Simulation summary

compound, symmetry, case, method, remark, result
"Pca2₁ HfO2 with 6.25% Er on cation sites, compensated by vacancies on 1.56% of O sites", -, "(001) film, +2% biaxial strain, Hf30Er2O63 SQS cell, homogeneous polarization switching with polar and spacer layers interchanged", LDA, not checked against measurements, "energy of the polarization-reversed state with respect to the starting state, for a fixed dopant arrangement 10.7 meV per formula unit; c-axis spontaneous polarization, half the polarization change on switching 46.3 μC/cm2"
ordered AlSb0.5As0.5, No. 115, "Na_i, ordered compound, μ_i set to the pure elements", rev-vdW-DF2 with HSE06 band edges, a lower state may be missing; not checked against measurements, formation energy with the Fermi level at midgap 0.27 eV; ground-state defect charge for E_F − E_V = E_g/2 1 e
amorphous Al2O3 layer on a bixbyite-structured In2O3(001) substrate, -, O atom (bonded to 1 H at 0.97 Å and 2 Al at 1.83 to 1.90 Å; bonded to the added H; 1.7 Å into the amorphous Al2O3 from the interface) at W on In's site with added H (charge +4; at the interface) in a stack, PBEsol ΔSCF on HSE06 geometries, atoms' shifts narrowly missed their lab check; one small model of the interface; includes a wider rearrangement of the stack, O 1s CLS vs. the same atom with the defect absent 3.00 eV; initial-state term of ΔE_B(O 1s) relative to the same atom in the defect-free model 2.49 eV; final-state contribution to the O 1s core-level shift relative to the same atom without the defect 0.51 eV
hydroxylated α-Al2O3(0001) surface with 15.3 bridging OH groups per nm², -, "Zn atom (bonded to 3 O of the surface) of the adsorbed product of the step O-H* + O-ZnEt* → (O)2Zn* + C2H6 (earlier: ZnEt2 binds at O-H and loses Et as C2H6), coverage 0.73 × 10¹⁴ cm⁻²", r²SCAN+rVV10, the product may have lower forms, shortest Zn–O bond length to the surface 1.79 Å; longest Zn–O bond length to the surface 1.93 Å; height above the topmost non-hydrogen atom of the adsorbate-free surface 0.3 Å
B3-type Al0.75Sc0.25N with cation-site occupancies of 2.08% Mg and 2.08% Hf, -, "zero stress, one Al34Sc12HfMgN48 special quasirandom structure (SQS)", HSE06 on r²SCAN+rVV10 geometries, not checked against measurements, energy referenced to the wurtzite polymorph 114.3 meV per formula unit
Ge self-diffusion in bulk diamond-cubic Ge, -, charge 0, HSE06, not checked against measurements, "activation enthalpy of diffusion, including any defect formation enthalpy 3.66 eV"
bixbyite In2O3, Ia-3, "N on O's site next to Ti on In's site, in its lowest form at each charge", r2SCAN, not checked against measurements, "lowest eigenvalue of the elastic dipole tensor in charge state 0 (positive for lattice expansion) -7.2 eV; intermediate eigenvalue of the elastic dipole tensor in charge state 0 (positive for lattice expansion) -6.8 eV; highest principal component of the elastic dipole tensor, P_max (charge state 0, positive for expansion of the host) -6.2 eV"
palladium replacing one host atom in the outermost plane of the rhodium (100) surface, -, -, BEEF-vdW on rescaled rev-vdW-DF2 geometries, the same calculation in rev-vdW-DF2 missed its lab check on pure metals, substitution energy of Pd for Rh relative to bulk Pd and bulk Rh -0.28 eV; energy change on moving the impurity to this site from an equivalent site 3.7 Å below the surface -0.58 eV
β-Si3N4(0001) with 6.0 NH2/nm² and 6.0 NH/nm², -, "band of the wag of CH2 bonded to two C (mixed with the C-C stretch of CH2 bonded to two C; C-C stretch of CH bonded to two C and Ru; the lower in wavenumber of 2 such; one mode per cell) at the reacting site after the step Ru(chd)(CO)3 → Ru(chd)(CO)2* + CO (chd = 1,3-cyclohexadiene), lateral cell size 1.5 nm²", rev-vdW-DF2, such values missed their lab check in r2SCAN+rVV10; the product may have lower forms, wave number (harmonic) 1239 cm⁻¹
"shorted parallel-plate capacitor made of (0001)-oriented WZ Al0.67Sc0.33N and (111)-oriented, titanium-terminated TiN electrodes", -, "8 cation planes thick, ordered alloy with zigzag chains of the rarer cation, rock-salt TiN strained to fit the film, abrupt single-domain model, polarized from bottom to top, with one N vacancy in the layer of cation plane 5 from the bottom, one per 55 Å², neutral cell, planes counted from the interface that the polarization points away from", r²SCAN+rVV10, not checked against measurements; the electrode is strained by up to 5.6%, defect-induced Δ(E_band − E_F) in cation plane 1 -0.08 eV; defect-induced Δ(E_band − E_F) in cation plane 2 -0.31 eV; defect-induced Δ(E_band − E_F) in cation plane 3 -0.53 eV; defect-induced Δ(E_band − E_F) in cation plane 4 -0.76 eV; defect-induced Δ(E_band − E_F) in cation plane 5 -1.00 eV; defect-induced Δ(E_band − E_F) in cation plane 6 -0.62 eV
bulk MgF2, P42/mnm, etch reaction MgF2(s) + NMe3(g) → MgF2(NMe3)(g), r²SCAN+rVV10, -, ΔE_rxn per atom removed (overall reaction) 3.00 eV
amorphous HfO2 with 6.7 OH per nm², -, "band of the O-H stretch of OH bonded to two Hf (the lower in wavenumber of 2 such; one mode per cell) at the reacting site before the step O-H* + O-HfCl3* → (O)2HfCl2* + HCl (earlier: HfCl4 binds at O-H and loses Cl as HCl), 1.2 nm² cell", rev-vdW-DF2, "not checked against measurements; one small patch, and a learned potential made the glass", infrared intensity per cell for polarization perpendicular to the surface 3.2 km/mol
Hf(HI)NI3 on Hf/N-terminated HfN(100), -, -, optB88-vdW//rev-vdW-DF2, the same calculation in rev-vdW-DF2 missed its lab check, "energy of formation from Hf(s), HI(g), NH3(g) and H2(g) -9.32 eV"
non-crystalline In–Ga–Zn oxide with [In]:[Ga]:[Zn] = 1:4:1, -, "Zn atom (bonded to 5 O; 2.80 Å from the defect) at interstitial H (charge -1; as H on metal; nearest metals Ga at 1.6 Å, Ga at 1.8 Å, Zn at 2.8 Å, Ga at 3.1 Å and In at 3.2 Å)", HSE06 on r²SCAN geometries, such values missed their lab check; a learned potential made the glass; usually not the lowest form at this charge, ⁶⁷Zn quadrupolar coupling constant C_Q 14.8 MHz
"hydroxylated α-cristobalite SiO2(101) (single silanols, 4.9 OH/nm²)", -, "band of the scissor of CH2 bonded to C and Zn (one mode per cell) at the reacting site after the step O-SiMe3* + ZnEt2 → O-ZnEt* + SiMe3Et (earlier: SiMe3(NMe2) binds at O-H and loses NMe2 as HNMe2), lateral cell size 1.6 nm²", PBEsol, "not checked against measurements; the product may have lower forms; rough, from few k-points", IR intensity per cell summed over both in-plane directions 1.1 km/mol
HfZrO4, Pc, "Ag on Hf's site, polar orthorhombic phase, Hf and Zr in alternate (001) planes, charge +1, spin 1, about C1 symmetry, nucleus: O with 2 Zr at 2.18 to 2.27 Å, 1 Hf at 2.24 Å, 1 O at 2.35 Å and 1 Ag at 2.52 Å, with the most spin", r²SCAN on HSE06 geometries, "a lower, rearranged state exists; in a test radical the isotropic part was over 25% off the all-electron value", isotropic hyperfine interaction with the oxygen-17 nucleus -43.1 MHz; ¹⁷O dipolar hyperfine coupling T (A∥ = a_iso + 2T) -51.4 MHz
A-La2O3, -, "Vac_O-Zr_La pair, charge 0, spin 1/2, on the O site with 4 La at a mean 2.39 Å, about Cs symmetry, nucleus: La with 7 O at 2.37 to 2.77 Å, 5.04 Å from the atom with the most spin", DD-PBE0 on HSE06 geometries, this charge is never the stable one, spin density integrated over the atom's Voronoi cell 0.035 electrons
amorphous In-Ga-Zn oxide (In:Ga:Zn = 4:2:3), -, "Ga atom (with a share of the trapped electrons; neighbours O at 1.84, 1.91 and 2.11 Å; nearest metal Zn at 2.46 Å; 1.49 Å from the defect) at an O vacancy with one H 2.2 Å away (charge -1; as H on metal; the missing O was bonded to 1 In, 1 Ga and 2 Zn; the metals nearest to the vacant site are Zn at 1.4 Å, Ga at 1.5 Å, Zn at 2.0 Å, In at 2.4 Å and Zn at 3.4 Å)", r²SCAN ΔSCF, "not checked against measurements; a learned potential made the glass; it may ionize in a larger cell; metals trap two of the electrons, and in HSE06 such forms are almost never as stable as charge +1; without the cell's charged background, about 0.2 eV higher per unit of positive charge", core-electron binding energy shift ΔCEBE of Ga 2p from the Ga mean in the defect-free film -0.58 eV
decomposition of N2H4* to NH2NH* + H* over Ir(111) in the presence of coadsorbed cyclopentadienyl (Cp) at 1.9 nm⁻², -, simulation cell of 1.61 nm² in the surface plane, harmonic transition-state theory on r²SCAN+rVV10//rev-vdW-DF2, the same calculation in rev-vdW-DF2 missed its lab check on clean surfaces' barriers; the layer has a lower arrangement that the search missed; any barrier to entering the layer is left out, "common logarithm of the reaction probability per surface collision from the gas phase at 300 °C, layer blocking not included 0.0"
the reaction C6H6* → cyclo[CCHCHCHCHCH]* + H* on Si-terminated Mo3Si(110) precovered with 17.7 Si per nm², -, 1.35 nm² cell, harmonic transition-state theory on optB88-vdW//rev-vdW-DF2, the same calculation in rev-vdW-DF2 missed its lab check on clean surfaces' barriers; the surface itself rearranges; the layer rearranges into a lower form than its reference; the search may have missed a lower arrangement of the layer, log10 of the backward rate constant in site⁻¹ s⁻¹ at 300 °C and unit coverages 2.6
single I atom bound to the Si-terminated tetragonal MoSi2(112) slab already carrying 8.1 Cl adatoms per nm², -, simulation cell of 1.24 nm² in the surface plane, rev-vdW-DF2, "the surface itself rearranges; the layer rearranges into a higher form than its reference, and a lower one may exist; the layer has a lower arrangement that the search missed; may include a further rebuilding of the surface", net QTAIM charge on the adsorbate -0.37 e; adsorption-induced work function change -0.15 eV; highest harmonic wavenumber of the adsorbate 136 cm⁻¹
Janus monolayer NbOClI of NbOI2 type with Cl on top and I on the bottom, -, "energy minimum from a 1 × 2 cell search, on the polar lattice, sym. P1", r²SCAN+rVV10, "not checked against measurements; only roughly relaxed, and may have returned to the polar or another known form", relative energy vs. the polar state 1 meV per 8-atom cell; absolute value of the vacuum-level step across it 1.04 V; vertical centre-to-centre distance between the highest and lowest atoms 4.24 Å
P6_3mc ZnO with a substitutional Ge_Zn concentration of 8.8×10²⁰ cm⁻³ (2.08% of Zn sites), -, "periodic dopant array, charge state q = 0, cell fixed to the undoped r2SCAN lattice, local symmetry 3m, no SOC", LAK on r²SCAN geometries, the same calculation in HSE06 missed its lab check, "BM shift (undoped host, RBA, same electron density n) 1.615 eV; m*_opt (undoped host, rigid bands, same electron concentration) 0.520 m0; unscreened plasma frequency ħω_p (rigid-band model of the undoped host, same electron density) 2.16 eV"
glassy InGaZnO4, -, "O atom (bonded to 2 Ga and 2 Zn; 2.77 Å from the defect) at an O vacancy holding one H (charge -1; as H on metal; the missing O was bonded to 1 In and 2 Ga; nearest metals Ga at 1.7 Å, Ga at 1.8 Å, In at 2.4 Å, Zn at 2.8 Å and Zn at 3.2 Å)", r2SCAN, "such values missed their lab check; a learned potential made the glass; metals trap two of the electrons, and in HSE06 such forms are almost never as stable as charge +1", ¹⁷O C_Q -4.12 MHz; EFG asymmetry parameter η 0.69
sinoite (Si2N2O), -, "migration of the C interstitial, path: the lowest for long-range travel, charge 0", PBEsol, a rival form or path lies close; not checked against measurements, "pressure derivative of the migration barrier, dE_m/dP 3.4 Å³; rate of change of the diffusion barrier with equibiaxial tensile strain in the (001) plane -61 meV/%; change in migration barrier per unit tensile strain, uniaxial stress along [100] -49 meV/%"
rutile (TiO2), -, "Ag_Ti, charge -2, spin 1/2, about C2h symmetry, nucleus: Ti with 6 O at 1.81 to 2.03 Å, 2.95 Å from the atom with the most spin, mean of 2 alike", r²SCAN on HSE06 geometries, -, spin density integrated over the atom's Voronoi cell -0.007 electrons
HCOOH* dissociation to HCOO* + H* on C2H5/Ru(10-15) with 5.9 C2H5 species/nm², -, simulation cell of 1.35 nm² in the surface plane, RPBE//rev-vdW-DF2, "not checked against measurements; the layer rearranges into a higher form than its reference, and a lower one may exist; the layer rearranges into a lower form than its reference; the layer has a lower arrangement that the search missed; the search may have missed a lower arrangement of the layer", "reaction energy relative to isolated adsorbed species, without coadsorbate interactions -0.82 eV"
amorphous In-Ga oxide (In:Ga = 1:1), -, "O atom (bonded to 3 In and 1 Ga; 2.42 Å from the defect) at interstitial H (charge -1; as H on metal; nearest metals Ga at 1.6 Å, In at 2.0 Å, Ga at 2.7 Å, In at 2.7 Å and Ga at 3.3 Å)", HSE06 on r²SCAN geometries, such values missed their lab check; a learned potential made the glass; usually not the lowest form at this charge, ¹⁷O C_Q 1.60 MHz
added Ta atom in a-Al2O3, -, "charge state q = +1, electron chemical potential at midgap, average over the cells' most stable sites", r²SCAN+rVV10 on r²SCAN geometries, not checked against measurements; a learned potential made the glass, insertion energy relative to bulk Ta 2.82 eV; solution energy relative to a free tantalum atom -5.48 eV
reaction 3 NiCp(NO)(g) + AlCl3(g) → Ni3Al(s) + 6 C2H2(g) + 3 CO(g) + 3/2 N2(g) + 3 HCl(g), -, -, optB88-vdW//rev-vdW-DF2, "this method missed its lab check, putting depositions too far uphill", ZPE-uncorrected reaction energy (electronic energies only) 10.94 eV; Gibbs free energy of reaction at 200 °C and 1 bar partial pressure of each gas 2.78 eV; Gibbs free energy of reaction at 300 °C and 1 bar partial pressure of each gas 1.28 eV; Gibbs free energy of reaction at 400 °C and 1 bar partial pressure of each gas -0.23 eV
6-layer WSe2 stack with AbA CaC AbA BcB CaC AbA stacking, -, "sites labeled bottom to top, uppercase for anions and lowercase for cations", optB86b-vdW, not checked against measurements, atom-averaged electrostatic potential of layer 2 minus that of layer 1 (counting from the bottom) 57.3 mV; atom-averaged electrostatic potential of layer 3 minus that of layer 2 (counting from the bottom) -49.4 mV; atom-averaged electrostatic potential of layer 4 minus that of layer 3 (counting from the bottom) -50.7 mV; atom-averaged electrostatic potential of layer 5 minus that of layer 4 (counting from the bottom) -50.8 mV; atom-averaged electrostatic potential of layer 6 minus that of layer 5 (counting from the bottom) -58.5 mV
gaseous Mo(acac)3, -, name: tris(acetylacetonato)molybdenum, binary-encounter-Bethe (BEB) theory on G0W0 levels//ωB97X-D3(BJ), not checked against measurements, "electron-impact ionization rate constant (Maxwellian EEDF, T_e = 2 eV) 2.5e-15 m³/s; electron-impact ionization rate constant (Maxwellian EEDF, T_e = 3 eV) 1.5e-14 m³/s; electron-impact ionization rate constant (Maxwellian EEDF, T_e = 5 eV) 8.2e-14 m³/s; electron-impact ionization rate constant (Maxwellian EEDF, T_e = 10 eV) 3.9e-13 m³/s"